Relaxed structures from a DFT study of these cases:
- the reaction Si(SCH3)3* + CH3SH(g) → Si(SCH3)4* + H* (on O) at a top Si atom (originally bonded to 4 O) on amorphous SiO2 with 1.4 free OH per nm²
- the reaction Si(SCH3)4* + 4 H* (on O) → Si vacancy holding 4 H + Si(SCH3)4(g) at a top Si atom (originally bonded to 4 O) on amorphous SiO2 with 1.4 free OH per nm²
- the reaction Si* + 4 CH3SH(g) → Si vacancy holding 4 H + Si(SCH3)4(g) at a top Si atom (originally bonded to 4 O) on amorphous SiO2 with 1.4 free OH per nm²
- a top Si atom (originally bonded to 4 O) carrying 3 SCH3 (the surface has 3 H on its O atoms) on amorphous SiO2 with 1.4 free OH per nm²
- a top Si atom (originally bonded to 4 O) carrying 4 SCH3 (the surface has 4 H on its O atoms) on amorphous SiO2 with 1.4 free OH per nm²

They can include metastable forms and reference structures, such as a clean host or a free molecule. Learned potentials proposed many of the starting structures, and made any amorphous part.

A slab (C4H24O58S4Si29), relaxed in r2SCAN+rVV10 with the first 34 atoms held:
119
Lattice="12.0481 0 0 -0.1842 12.0409 0 0 0 30" pbc="T T F"
H 6.495 8.504 6
H 1.397 2.37 6.221
H 5.891 4.253 6.189
H 11.44 11.547 6.235
O 0.269 11.591 6.618
O 0.771 2.226 6.933
O 8.161 3.645 7.092
H 10.633 4.226 7.212
Si 6.606 3.958 7.436
Si 6.571 8.685 7.449
Si 0.771 0.764 7.654
O 7.192 10.182 7.744
H 2.94 4.14 7.884
Si 9.444 3.98 8.027
O 5.941 2.668 8.148
O 7.549 7.546 8.092
O 5.076 8.57 8.086
O 2.237 0.405 8.21
O 6.488 5.182 8.481
O 9.145 0.083 8.704
O 11.695 0.874 8.784
O 9.067 5.368 8.81
O 3.884 10.753 8.875
O 9.703 2.679 8.951
Si 7.654 6.183 8.968
Si 7.948 10.878 9.001
Si 3.326 0.06 9.346
Si 10.2 1.178 9.301
Si 4.285 9.267 9.312
O 8.806 9.659 9.647
O 2.968 8.441 9.835
O 6.863 11.426 10.101
O 5.329 9.28 10.562
O 2.308 11.819 10.685
Si 2.982 4.292 9.38
Si 5.345 2.492 9.619
O 3.024 5.882 9.577
O 4.476 1.142 9.653
O 4.354 3.694 10.016
O 1.755 3.652 10.255
O 6.688 2.537 10.505
O 7.361 6.419 10.543
Si 2.865 7.058 10.647
O 10.396 1.052 10.888
Si 9.167 9.476 11.246
O 1.447 6.907 11.395
O 10.646 10.017 11.601
O 9.127 3.179 11.725
O 4.129 7.108 11.672
Si 7.117 11.568 11.686
Si 7.668 2.477 11.757
Si 1.309 3.339 11.797
O 9.011 7.954 11.785
O 11.752 3.132 11.855
Si 5.056 8.424 11.941
O 8.076 0.918 12
Si 10.437 2.218 12.013
Si 7.7 7.007 12.012
O 8.068 10.338 12.079
Si 2.038 0.302 12.163
O 2.039 1.945 12.259
O 6.464 7.927 12.528
O 0.343 11.841 12.478
O 1.605 4.659 12.745
O 5.837 11.729 12.665
Si 1.022 6.213 12.803
O 4.267 9.391 12.94
Si 11.346 10.679 12.924
O 6.82 3.014 12.995
O 11.454 6.204 12.967
O 7.922 5.865 13.128
O 2.886 11.702 13.247
H 10.974 5.436 13.321
O 10.391 1.512 13.454
O 0.204 9.501 13.593
O 1.605 7.233 13.943
O 10.126 11.162 13.907
H 10.413 7.653 13.954
Si 3.647 10.455 13.972
Si 6.089 11.978 14.285
Si 9.359 0.515 14.352
Si 7.1 2.643 14.548
O 9.662 4.585 14.546
H 9.802 8.963 14.545
O 7.697 11.68 14.506
H 9.644 3.618 14.643
Si 8.171 5.281 14.64
Si 1.23 8.704 14.581
O 8.546 1.983 14.837
O 10.047 8.053 14.765
O 2.562 9.611 14.835
O 6.006 1.461 14.857
O 4.888 11.045 14.892
O 7.118 4.134 15.201
H 8.751 7.182 15.482
O 8.114 6.473 15.721
H 11.64 8.261 15.913
O 0.523 8.514 16.027
S 10.419 0.376 16.401
H 11.08 2.647 16.424
S 8.155 9.719 16.851
C 10.451 2.057 17.087
H 9.446 2.468 17.132
H 5.606 0.902 17.293
H 5.976 11.257 17.384
H 7.55 7.662 17.808
C 6.021 0.139 17.945
H -0.14 10.514 17.923
Si 8.867 11.425 17.865
H 10.903 1.998 18.076
C 7.786 8.621 18.266
H 10.983 9.07 18.383
S 7.612 0.738 18.618
C 11.413 10.002 18.744
H 6.931 8.996 18.824
H 5.177 12 18.79
H 8.647 8.523 18.922
H 0.086 9.785 19.528
S 10.125 11.044 19.515

A slab (C4H24O58S4Si29), relaxed in r2SCAN+rVV10 with the first 34 atoms held:
119
Lattice="12.0481 0 0 -0.1842 12.0409 0 0 0 30" pbc="T T F"
H 6.495 8.504 6
H 1.397 2.37 6.221
H 5.891 4.253 6.189
H 11.44 11.547 6.235
O 0.269 11.591 6.618
O 0.771 2.226 6.933
O 8.161 3.645 7.092
H 10.633 4.226 7.212
Si 6.606 3.958 7.436
Si 6.571 8.685 7.449
Si 0.771 0.764 7.654
O 7.192 10.182 7.744
H 2.94 4.14 7.884
Si 9.444 3.98 8.027
O 5.941 2.668 8.148
O 7.549 7.546 8.092
O 5.076 8.57 8.086
O 2.237 0.405 8.21
O 6.488 5.182 8.481
O 9.145 0.083 8.704
O 11.695 0.874 8.784
O 9.067 5.368 8.81
O 3.884 10.753 8.875
O 9.703 2.679 8.951
Si 7.654 6.183 8.968
Si 7.948 10.878 9.001
Si 3.326 0.06 9.346
Si 10.2 1.178 9.301
Si 4.285 9.267 9.312
O 8.806 9.659 9.647
O 2.968 8.441 9.835
O 6.863 11.426 10.101
O 5.329 9.28 10.562
O 2.308 11.819 10.685
Si 2.973 4.278 9.376
O 4.477 1.14 9.65
Si 5.345 2.492 9.622
O 3.013 5.869 9.578
O 4.343 3.688 10.015
O 1.74 3.629 10.238
O 6.671 2.554 10.526
O 7.352 6.428 10.537
Si 2.889 7.055 10.636
O 10.381 1.037 10.888
Si 9.157 9.467 11.249
O 1.467 6.944 11.383
O 10.636 10 11.613
O 9.121 3.173 11.72
O 4.152 7.097 11.659
Si 7.104 11.563 11.692
Si 7.66 2.477 11.774
Si 1.28 3.311 11.774
O 9.034 7.925 11.771
O 11.738 3.086 11.851
Si 5.065 8.423 11.94
O 8.058 0.912 11.998
Si 10.408 2.193 12.03
Si 7.696 6.998 12.012
O 8.053 10.321 12.077
Si 2.024 0.285 12.164
O 2.024 1.932 12.264
H 10.882 6.844 12.498
O 6.48 7.945 12.523
O 0.339 11.8 12.475
O 1.57 4.655 12.705
Si 0.989 6.197 12.736
O 5.817 11.721 12.664
O 11.412 6.088 12.79
O 4.254 9.368 12.942
Si 11.315 10.672 12.94
O 6.847 3.008 13.032
O 7.898 5.843 13.107
O 2.87 11.68 13.242
O 10.345 1.489 13.466
O 0.126 9.47 13.644
O 10.119 11.178 13.922
O 1.519 7.165 13.95
Si 3.631 10.438 13.968
H 10.228 5.242 14.051
Si 6.066 11.983 14.29
Si 9.331 0.502 14.399
Si 1.185 8.66 14.55
O 7.668 11.639 14.496
Si 7.144 2.644 14.587
Si 8.098 5.399 14.69
H 1.468 3.282 14.766
O 9.654 4.916 14.762
H 9.373 9.483 14.751
O 2.519 9.567 14.798
O 6.016 1.465 14.866
O 8.543 1.927 14.929
H 11.758 2.986 14.868
O 4.857 11.042 14.889
O 9.469 8.577 15.08
O 7.169 4.136 15.23
C 0.651 2.973 15.414
H 10.345 8.554 15.487
H 8.244 7.413 15.562
O 7.713 6.601 15.684
S 1.078 1.277 15.945
O 0.412 8.436 15.977
H 0.609 3.632 16.279
H 0.688 7.687 16.509
H 9.724 3.046 16.569
S 9.838 12.003 16.569
H 10.313 4.56 17.252
H 1.051 10.248 17.378
H 7.646 11.653 17.381
Si 11.729 1.04 17.512
H 8.268 1.343 17.482
C 9.897 3.587 17.495
C 8.61 0.325 17.643
H 2.262 11.52 17.727
H 8.958 3.712 18.031
C 1.505 10.864 18.15
S 11.061 2.709 18.6
H 8.924 0.176 18.673
H 1.962 10.222 18.9
S 0.242 11.837 19.042

A slab (C4H24O58S4Si29), relaxed in r2SCAN+rVV10 with the first 34 atoms held:
119
Lattice="12.0481 0 0 -0.1842 12.0409 0 0 0 30" pbc="T T F"
H 6.495 8.504 6
H 1.397 2.37 6.221
H 5.891 4.253 6.189
H 11.44 11.547 6.235
O 0.269 11.591 6.618
O 0.771 2.226 6.933
O 8.161 3.645 7.092
H 10.633 4.226 7.212
Si 6.606 3.958 7.436
Si 6.571 8.685 7.449
Si 0.771 0.764 7.654
O 7.192 10.182 7.744
H 2.94 4.14 7.884
Si 9.444 3.98 8.027
O 5.941 2.668 8.148
O 7.549 7.546 8.092
O 5.076 8.57 8.086
O 2.237 0.405 8.21
O 6.488 5.182 8.481
O 9.145 0.083 8.704
O 11.695 0.874 8.784
O 9.067 5.368 8.81
O 3.884 10.753 8.875
O 9.703 2.679 8.951
Si 7.654 6.183 8.968
Si 7.948 10.878 9.001
Si 3.326 0.06 9.346
Si 10.2 1.178 9.301
Si 4.285 9.267 9.312
O 8.806 9.659 9.647
O 2.968 8.441 9.835
O 6.863 11.426 10.101
O 5.329 9.28 10.562
O 2.308 11.819 10.685
Si 2.964 4.283 9.38
Si 5.342 2.497 9.624
O 3.02 5.875 9.571
O 4.481 1.139 9.651
O 4.332 3.686 10.013
O 1.73 3.656 10.26
O 6.662 2.589 10.538
O 7.368 6.435 10.539
Si 2.89 7.055 10.638
O 10.395 1.039 10.884
Si 9.161 9.484 11.248
O 1.469 6.929 11.385
O 10.639 10.022 11.602
O 9.135 3.176 11.717
O 4.152 7.101 11.662
Si 7.106 11.572 11.689
Si 7.668 2.486 11.772
Si 1.288 3.323 11.801
O 9.041 7.941 11.793
O 11.746 3.078 11.892
Si 5.061 8.43 11.943
O 8.061 0.922 11.963
Si 10.411 2.183 12.035
Si 7.695 7.009 12.015
O 8.057 10.331 12.077
Si 2.041 0.293 12.167
H 10.927 6.665 12.167
O 2.044 1.939 12.259
O 6.479 7.951 12.523
O 0.35 11.824 12.499
O 1.571 4.662 12.739
O 5.825 11.735 12.664
Si 1.013 6.216 12.767
O 11.422 6.167 12.83
O 4.26 9.381 12.941
Si 11.344 10.665 12.936
O 6.887 3.003 13.053
O 7.912 5.86 13.113
O 2.883 11.689 13.249
O 10.322 1.443 13.451
O 0.17 9.441 13.57
H 10.248 5.232 14.019
O 1.538 7.178 13.971
Si 3.638 10.442 13.98
O 10.157 11.137 13.952
H 10.063 8.03 14.268
Si 6.08 11.985 14.291
Si 9.349 0.477 14.432
H 0.433 2.085 14.504
O 7.686 11.634 14.479
Si 7.183 2.634 14.61
Si 1.194 8.676 14.585
O 9.679 4.914 14.737
Si 8.121 5.389 14.689
H 9.685 9.406 14.814
O 2.536 9.577 14.809
O 6.045 1.462 14.878
O 4.876 11.043 14.889
O 8.576 1.915 14.977
O 9.764 8.469 15.075
H 1.045 3.592 15.236
O 7.199 4.135 15.238
C 0.368 2.749 15.36
H 11.397 3.112 15.46
H 8.325 7.385 15.604
O 7.761 6.598 15.692
H 11.564 8.409 15.967
O 0.48 8.511 16.025
S 9.862 11.964 16.601
H 9.478 3.491 16.711
S 0.951 1.85 16.843
H 7.698 11.157 17.133
H 7.977 0.893 17.382
H 10.809 4.44 17.432
C 8.296 11.98 17.519
C 9.869 3.929 17.625
H 0.064 10.349 17.702
Si 11.3 1.252 17.918
H 9.143 4.637 18.021
H 1.574 11.149 18.203
C 0.628 10.738 18.544
H 8.531 11.816 18.568
S 10.085 2.653 18.912
H 0.808 9.932 19.253
S 11.725 12 19.463

A slab (C4H24O58S4Si29), relaxed in r2SCAN+rVV10 with the first 34 atoms held:
119
Lattice="12.0481 0 0 -0.1842 12.0409 0 0 0 30" pbc="T T F"
H 6.495 8.504 6
H 1.397 2.37 6.221
H 5.891 4.253 6.189
H 11.44 11.547 6.235
O 0.269 11.591 6.618
O 0.771 2.226 6.933
O 8.161 3.645 7.092
H 10.633 4.226 7.212
Si 6.606 3.958 7.436
Si 6.571 8.685 7.449
Si 0.771 0.764 7.654
O 7.192 10.182 7.744
H 2.94 4.14 7.884
Si 9.444 3.98 8.027
O 5.941 2.668 8.148
O 7.549 7.546 8.092
O 5.076 8.57 8.086
O 2.237 0.405 8.21
O 6.488 5.182 8.481
O 9.145 0.083 8.704
O 11.695 0.874 8.784
O 9.067 5.368 8.81
O 3.884 10.753 8.875
O 9.703 2.679 8.951
Si 7.654 6.183 8.968
Si 7.948 10.878 9.001
Si 3.326 0.06 9.346
Si 10.2 1.178 9.301
Si 4.285 9.267 9.312
O 8.806 9.659 9.647
O 2.968 8.441 9.835
O 6.863 11.426 10.101
O 5.329 9.28 10.562
O 2.308 11.819 10.685
Si 3.035 4.283 9.372
O 4.465 1.141 9.635
Si 5.361 2.462 9.622
O 3.075 5.874 9.57
O 4.415 3.698 10.026
O 1.813 3.615 10.211
O 6.685 2.338 10.539
O 7.335 6.405 10.54
Si 2.863 7.048 10.632
O 10.346 1.058 10.885
O 1.436 6.911 11.343
Si 9.126 9.452 11.261
O 9.07 3.197 11.61
O 11.741 3.174 11.68
Si 1.297 3.349 11.739
O 4.131 7.09 11.674
O 10.564 10.044 11.675
Si 7.051 11.527 11.701
Si 7.661 2.454 11.788
O 8.986 7.923 11.774
Si 10.426 2.307 11.933
Si 5.035 8.433 11.936
Si 7.676 6.993 12.01
Si 1.972 0.294 12.148
O 7.983 10.285 12.073
O 8.109 0.857 12.195
O 1.963 1.936 12.244
O 6.443 7.935 12.518
O 0.297 11.796 12.49
O 5.726 11.762 12.59
O 1.59 4.677 12.658
Si 0.92 6.202 12.722
O 11.379 6.046 12.772
O 4.198 9.376 12.912
O 6.819 3.01 13.01
Si 11.223 10.728 13.007
O 7.794 5.842 13.154
H 4.962 5.896 13.197
O 2.827 11.708 13.228
O 10.3 1.657 13.375
H 10.86 6.452 13.501
O -0.04 9.553 13.81
Si 9.09 0.594 13.938
O 1.437 7.238 13.889
Si 3.544 10.434 13.936
O 10.002 11.364 13.901
O 5.275 5.64 14.07
Si 5.967 11.964 14.245
O 7.556 11.632 14.399
Si 6.836 5.533 14.468
Si 7.045 2.611 14.584
Si 1.08 8.679 14.596
O 5.908 1.443 14.815
O 8.464 1.878 14.842
O 2.427 9.596 14.753
O 4.782 11.018 14.85
O 10.138 7.046 14.976
H 3.024 1.325 15.241
H 1.466 2.184 15.241
O 7.015 4.084 15.244
H 9.206 7.077 15.244
S 3.389 3.661 15.423
H 3.648 7.052 15.435
H 0.69 4.482 15.459
H 10.622 7.689 15.512
O 7.322 6.652 15.553
C 2.447 2.12 15.709
H 4.871 8.137 16.112
O 0.449 8.371 16.056
H 11.327 5.216 16.253
C 0.18 4.625 16.411
H 6.912 6.546 16.423
C 4.018 7.501 16.353
H 0.818 7.607 16.54
H 2.34 1.918 16.774
H 3.25 8.095 16.84
H 11.971 3.664 16.853
Si 3.169 4.664 17.286
H 4.811 1.843 17.51
S 1.243 5.584 17.545
S 4.618 6.219 17.506
H 5.762 3.23 18.096
C 5.003 2.496 18.359
S 3.46 3.318 18.9
H 5.347 1.909 19.208

A slab (C4H24O58S4Si29), relaxed in r2SCAN+rVV10 with the first 34 atoms held:
119
Lattice="12.0481 0 0 -0.1842 12.0409 0 0 0 30" pbc="T T F"
H 6.495 8.504 6
H 1.397 2.37 6.221
H 5.891 4.253 6.189
H 11.44 11.547 6.236
O 0.269 11.591 6.618
O 0.771 2.226 6.933
O 8.161 3.645 7.092
H 10.633 4.226 7.212
Si 6.606 3.958 7.436
Si 6.571 8.685 7.449
Si 0.771 0.764 7.654
O 7.192 10.182 7.744
H 2.94 4.14 7.884
Si 9.444 3.98 8.027
O 5.941 2.668 8.148
O 7.549 7.546 8.092
O 5.076 8.57 8.086
O 2.237 0.405 8.21
O 6.488 5.182 8.481
O 9.145 0.083 8.704
O 11.695 0.874 8.784
O 9.067 5.368 8.81
O 3.884 10.753 8.875
O 9.703 2.679 8.951
Si 7.654 6.183 8.968
Si 7.948 10.878 9.001
Si 3.326 0.06 9.346
Si 10.2 1.178 9.301
Si 4.285 9.267 9.312
O 8.806 9.659 9.647
O 2.968 8.441 9.835
O 6.863 11.426 10.101
O 5.329 9.28 10.562
O 2.308 11.819 10.685
Si 2.981 4.292 9.377
Si 5.343 2.493 9.619
O 3.026 5.882 9.571
O 4.476 1.142 9.654
O 4.352 3.695 10.015
O 1.754 3.649 10.251
O 6.685 2.545 10.504
O 7.365 6.422 10.544
Si 2.865 7.056 10.644
O 10.395 1.048 10.887
Si 9.167 9.483 11.246
O 1.443 6.9 11.384
O 10.644 10.028 11.609
Si 7.672 2.489 11.75
O 9.134 3.185 11.705
O 4.128 7.107 11.67
Si 7.116 11.573 11.687
Si 1.312 3.336 11.794
O 9.012 7.961 11.788
O 11.758 3.123 11.855
Si 5.052 8.425 11.942
O 8.066 0.928 11.998
Si 10.435 2.219 12.006
Si 7.7 7.012 12.013
O 8.078 10.35 12.081
Si 2.046 0.303 12.164
O 2.047 1.945 12.258
O 6.464 7.931 12.526
O 0.35 11.847 12.491
O 1.612 4.656 12.74
O 5.843 11.715 12.675
Si 1.028 6.208 12.797
O 4.257 9.384 12.944
Si 11.353 10.682 12.927
O 6.842 3.044 12.99
O 11.466 6.213 12.985
O 7.93 5.877 13.132
O 2.889 11.701 13.253
O 10.375 1.51 13.444
H 10.981 5.459 13.363
O 0.211 9.498 13.585
O 1.64 7.233 13.921
H 10.272 7.825 13.938
O 10.156 11.174 13.941
Si 3.654 10.455 13.981
Si 6.097 11.977 14.298
Si 9.364 0.517 14.361
Si 7.101 2.647 14.541
O 9.664 4.598 14.546
O 7.71 11.675 14.512
Si 8.171 5.286 14.644
Si 1.242 8.691 14.561
H 9.69 9.121 14.576
H 9.682 3.642 14.711
O 5.999 1.47 14.82
O 9.935 8.202 14.769
O 2.553 9.62 14.844
O 8.541 1.982 14.858
O 4.894 11.041 14.898
O 7.122 4.135 15.207
H 8.652 7.242 15.452
H 0.465 0.01 15.669
O 8.104 6.477 15.725
H 11.625 8.191 15.839
O 0.497 8.468 15.989
H 11.4 10.626 16.199
S 10.383 0.682 16.445
C 11.665 11.652 16.435
S 8.383 9.672 17.232
H 8.354 2.677 17.352
H 0.095 11.718 17.409
H 9.445 7.628 17.7
H 10.653 8.934 17.781
Si 8.865 11.631 17.843
S 7.209 0.6 17.921
C 9.645 8.637 18.058
C 7.751 2.326 18.186
H 6.84 2.919 18.24
H 8.303 2.411 19.12
H 9.532 8.672 19.138
S 10.03 11.758 19.612
H 8.443 10.12 20.481
C 8.798 11.1 20.791
H 7.958 11.785 20.874
H 9.309 11.017 21.748
